Simulation summary

| crystal | symmetry | functional | remark | heat of formation [eV per atom] |
|---|---|---|---|---|
| NbZn2Tl intermetallic | P4/mmm | DFT-PBEsol | - | 0.07 |
| BaMg2AuCd intermetallic | I4mm | r2SCAN-L | doubtful: it includes the strain energy of another functional's geometry | -0.41 |